Computed values

compound	symmetry	system	theory	remark	workfunction [eV]
D019 Co₃W (0001) surface	-	slab thickness = 8.2 Å	AM05	-	4.82
AlRu₂Nb (110) surface	Fm3̄m	slab thickness = 4.3 Å	DFT-PBEsol	-	4.69
BiSn₃Ni₃ (010) surface	Cm	slab thickness = 8.2 Å	r2SCAN+rVV10	-	4.56
TaHfN₂ (112̄0) surface	P6̄m2	slab thickness = 4.5 Å	DFT-PBEsol	-	3.99
Heusler InCu₂Sc (110) surface	-	slab thickness = 4.5 Å	DFT-PBEsol	-	4.09
Al₂CdPt (101̄0) surface	P3̄m1	slab thickness = 3.6 Å	DFT-PBEsol	-	3.49
BiNbCl	P3m1	two-dimensional structure, 2-layer slab	DFT (LDA)	-	4.09
HfSeTe	P3m1	two-dimensional structure, 2-layer slab	DFT (LDA)	doubtful	5.06
Al₃ZnC₃ (112̄0) surface	R3m	slab thickness = 5.1 Å	DFT-r2SCAN	-	4.20
Ag3In	P-6m2	(11-20) surface, 9.2 Å film	revPBE	-	3.65
VSSe	P6₃mc	two-dimensional structure, 1 monolayer	DFT (LDA)	doubtful	6.01
Sr2VO4	-	(001) film, about 13 Å thick, with Pb for the outermost Sr	DFT (LDA)	-	3.06